Formula; Case; Theory; Remark; Result
silicon (100)-(2×1) surface in which every dimer carries one NH2 group and one hydrogen atom (NH2 always on the same side of the row); reaction MoOCl4 → MoCl4* + O*, surface cell area 1.18 nm², p = 10 Pa; transition-state theory on r²SCAN+rVV10; "this method missed its lab check on sticking probabilities; an electron probably moves on adsorption; with estimated vibrations"; "Arrhenius activation energy of the reaction from the adsorbed state at 250 °C 0.92 eV; log10(ν / s⁻¹) of the reaction out of the adsorbed state at 250 °C 13.9; decadic logarithm of the rate coefficient in s⁻¹ for reaction out of the adsorbed state at 250 °C 5.1"
TiN(111) with the next layer's N sites all occupied by O, H on one in three O, and the product of MoO2Br2 reacting at O-H* to give O-MoO2Br* and HBr; H2 adsorbed, supercell area of 0.93 nm²; transition-state theory on r²SCAN+rVV10; "not checked against measurements; the reference surface relaxed to a lower form"; "log10 of the desorption prefactor of the molecularly adsorbed species in s⁻¹ at 250 °C 12.0; log10 of the molecular desorption rate constant in s⁻¹ at 150 °C 12.2; log10 of the molecular desorption rate constant in s⁻¹ at 250 °C 12.2; log10 of the molecular desorption rate constant in s⁻¹ at 350 °C 12.1; log10 of the molecular desorption rate constant in s⁻¹ at 450 °C 12.1"
bare W(110); (tert-butyl)(dimethylamino)dimethylsilane adsorbed, 1.13 nm² cell; optB88-vdW//r²SCAN+rVV10; not checked against measurements; energy change on adsorption of the intact molecule (negative if bound) -0.99 eV
amorphous WO3, OH coverage 4.1 nm⁻² (native WOx model); "reaction O-H* + HfCl4 → O-HfCl3* + HCl at a full inhibitor layer of 3-hexyne (bound by hexyne + H* → C6H11*; 2.7 per nm²), surface cell area 1.46 nm², p = 10 Pa"; transition-state theory on HSE06-D3(BJ)//r²SCAN+rVV10; "not checked against measurements; from a constrained structure, not a true saddle; one patch of a glass that a learned potential made; the products lie above the transition state; the separated products may be too high; with estimated vibrations"; "log10 of the net rate per site in s⁻¹ at 150 °C, ignoring competing reactions -8.2; log10 of the net rate per site in s⁻¹ at 250 °C, ignoring competing reactions -6.7; log10 of the net rate per site in s⁻¹ at 350 °C, ignoring competing reactions -5.7"
m-ZrO2(-111), hydroxylated with 4.5 μ2-OH per nm², bearing the product of O-H* + MoO2Br2 → O-MoO2Br* + HBr; reaction MoO2Br* + H2 → MoHO2* + HBr, surface cell area 1.33 nm², p = 10 Pa; transition-state theory on optB88-vdW//r²SCAN+rVV10; "not checked against measurements; the adsorbed and transition states count from slightly different forms of the surface; the reference surface relaxed to a lower form"; "log10 of the net rate per site in s⁻¹ at 150 °C, ignoring competing reactions -16.1; log10 of the net rate per site in s⁻¹ at 250 °C, ignoring competing reactions -12.5; log10 of the net rate per site in s⁻¹ at 350 °C, ignoring competing reactions -10.1; log10 of the net rate per site in s⁻¹ at 450 °C, ignoring competing reactions -8.3"
a-SiO2 with an OH site density of 4.1 sites/nm²; "reaction C6H6O3P* + H* → PhPO3H2 at a full inhibitor layer of phenylphosphonic acid (bound by PhPO3H2 + OH* → PC6H6O3* + H2O; 3.4 per nm²), supercell area of 1.45 nm²"; transition-state theory on HSE06-D3(BJ)//r²SCAN+rVV10; "r2SCAN+rVV10 missed its lab check on layers' densities and losses; one patch of a glass that a learned potential made; the loss may only thin the layer; the saddle may be that of another motion; the slab has a lower form"; "log10 of the net rate per site in s⁻¹ at 150 °C, ignoring competing reactions -22.9; log10 of the net rate per site in s⁻¹ at 250 °C, ignoring competing reactions -14.5; log10 of the net rate per site in s⁻¹ at 350 °C, ignoring competing reactions -8.9; log10 of the net rate per site in s⁻¹ at 450 °C, ignoring competing reactions -4.8"
Si0.5Ge0.5(100)-2×1 surface with one chlorine atom bonded to each end of every dimer; reaction Cl* + PH2(tBu) → H* + PH(tBu)Cl (PH2(tBu) = (tert-butyl)phosphine), supercell area of 1.22 nm²; r²SCAN+rVV10; one random arrangement of the alloy; product-state length of the newly formed H–Ge bond 1.53 Å
bare Ru(0001); "reaction Co(CO)3(NO) → Co(CO)3(NO)* (between the inhibitors) at a full inhibitor layer of (dimethylamino)trimethylsilane (bound by SiMe3(NMe2) → SiC5H14N* + ½ H2; 1.9 per nm²), 1.57 nm² cell, gas at 10 Pa"; transition-state theory on rev-vdW-DF2//r²SCAN+rVV10; "not checked against measurements; from a constrained structure, not a true saddle; the inhibitors move aside, over an unknown barrier; the top may be a constrained point on the way into the layer; with estimated vibrations"; decadic logarithm of the rate coefficient in s⁻¹ for reaction out of the adsorbed state at 250 °C 3.0
bare amorphous HfO2; "reaction [C4H9S]* + Hf(NMe2)4 → NMe2* + [C4H9S]Hf(NMe2)3 (Hf(NMe2)4 = tetrakis(dimethylamido)hafnium) at a full inhibitor layer of butanethiol (bound by BuSH → C4H9S* + H*; 0.8 per nm²), 1.19 nm² cell"; rev-vdW-DF2//r²SCAN+rVV10; "not checked against measurements; in the adsorbed product the ligand only bridges to the surface; one patch of a glass that a learned potential made"; reaction energy with the products still adsorbed, referenced to the separated reactants -0.75 eV
amorphous Al2O3 (7.2 OH per nm²) after chemisorption of (ethylcyclopentadienyl)(dimethylpentadienyl)ruthenium as O-Ru(EtCp)* at O-H* sites with release of Hdmpd; reaction Ru(EtCp)* + H2 → RuH(EtCp)* + H* (with that H on an atom that held the fragment), surface cell area 1.11 nm², p = 10 Pa; transition-state theory on ωB97M-V//r²SCAN+rVV10; "not checked against measurements; a bond of the adsorbed molecule is much longer than in the gas; one patch of a glass that a learned potential made; the product can fall back, so it assumes a further step that takes 1 s; the slab has a lower form"; "log10 of the net rate per site in s⁻¹ at 150 °C, ignoring competing reactions -13.2; log10 of the net rate per site in s⁻¹ at 250 °C, ignoring competing reactions -12.7; log10 of the net rate per site in s⁻¹ at 350 °C, ignoring competing reactions -12.4; log10 of the net rate per site in s⁻¹ at 450 °C, ignoring competing reactions -12.1"
amorphous MoO3 with 4.1 OH per nm² (a model of molybdenum's native oxide), carrying the product of O-H* + MoO2(acac)2 → O-MoO2(acac)* + Hacac; reaction MoO2(acac)* + H2 → MoHO2* + Hacac, supercell area of 1.46 nm²; ωB97M-V//r²SCAN+rVV10; "not checked against measurements; one patch of a glass that a learned potential made; the precursor's own reaction is doubtful"; overall energy change of reaction from isolated reactants to isolated products 1.99 eV
clean Cu(110); "MoCl5 adsorbed on a full inhibitor layer of aniline (bound by aniline → C6H6N* + ½ H2; 3.7 per nm²), supercell area of 1.08 nm²"; transition-state theory on optB88-vdW//r²SCAN+rVV10; "not checked against measurements; each molecule is taken to wait as the bound ion; it binds more strongly between the inhibitors; the adsorbed precursor is ionized, so this holds only at about one per cell; with estimated vibrations"; "Arrhenius activation energy of molecular desorption at 400 °C 1.28 eV; log10 of the molecular desorption rate constant in s⁻¹ at 250 °C 4.5; log10 of the molecular desorption rate constant in s⁻¹ at 400 °C 7.3; log10 of the molecular desorption rate constant in s⁻¹ at 550 °C 9.0"
bare Ta(110); full inhibitor layer of butanethiol (bound by BuSH → C4H9S* + ½ H2), 1.23 nm² cell, 5.7 molecules per nm²; r²SCAN+rVV10; this method missed its lab check on layers' densities and losses; mean energy of reaction per molecule -3.02 eV
(0001)-oriented 4H-SiC whose topmost Si atoms each carry one OH; reaction O-H* + RuCp2 → O-Ru(C5H5)* + CpH (RuCp2 = bis(cyclopentadienyl)ruthenium), supercell area of 0.98 nm²; r²SCAN+rVV10; "this method missed its lab check on barriers; a lower path may exist; on the hexagonally stacked one of this polytype's two terraces"; "energy barrier with respect to the adsorbed state 2.94 eV; apparent barrier (transition state vs. separated reactants) 2.37 eV"
clean Pt(111); "reaction MoCl5 → MoCl4* + Cl* at a full inhibitor layer of butanethiol (bound by BuSH → C4H9S* + ½ H2; 5.4 per nm²), supercell area of 1.67 nm²"; r²SCAN+rVV10; "an unconfirmed saddle; includes a rearrangement of the surface; the inhibitors move aside, over an unknown barrier"; "Bader charge on the reacting Mo atom in the transition state 1.70 e; Bader charge on the reacting Cl atom in the transition state -0.47 e"
bare C54 TiSi2(001) surface; "reaction HfCp(OMe)3 → C8H13HfO3* + H* (by C-H scission; HfCp(OMe)3 = (cyclopentadienyl)trimethoxohafnium), supercell area of 1.57 nm²"; optB88-vdW//r²SCAN+rVV10; "not checked against measurements; other bonds change too; the slab has a lower form"; reaction energy with the products still adsorbed, referenced to the separated reactants -3.06 eV
bare β-Mo2N(001); reaction MoO2Cl2 → MoO2Cl* + Cl*, surface cell area 1.44 nm², p = 10 Pa; transition-state theory on r²SCAN+rVV10; "this method missed its lab check on sticking probabilities; its electronic state is in doubt; r2SCAN+rVV10's magnetism here may be an artefact; the slab has a lower form"; "Arrhenius activation energy of the reaction from the adsorbed state at 250 °C 0.38 eV; log10(ν / s⁻¹) of the reaction out of the adsorbed state at 250 °C 13.0; decadic logarithm of the rate coefficient in s⁻¹ for reaction out of the adsorbed state at 250 °C 9.4; log10(k_rev/s⁻¹) at 250 °C 12.0; log10 of the forward rate per site in s⁻¹ at 250 °C, ignoring the reverse reaction 4.2"
non-crystalline Si3N4 with 4.3 surface NH2 and 4.3 surface NH per square nanometer; "reaction Mo(CO)6 → MoC6O6(NH2)* (in which the surface's Si-N bond parts, with what it took from the surface in brackets) at a full inhibitor layer of octylphosphonic acid (bound by OctPO3H2 + NH2* → PC8H18O3* + NH3; 4.3 per nm²), less one molecule per cell,, surface cell area 1.16 nm², p = 10 Pa"; transition-state theory on rev-vdW-DF2//r²SCAN+rVV10; "not checked against measurements; from a constrained structure, not a true saddle; its edge-sharing tetrahedra may be unusually reactive; one patch of a glass that a learned potential made; the reference layer relaxed to a lower form; the slab has a lower form; with estimated vibrations"; decadic logarithm of the rate coefficient in s⁻¹ for reaction out of the adsorbed state at 250 °C -30.4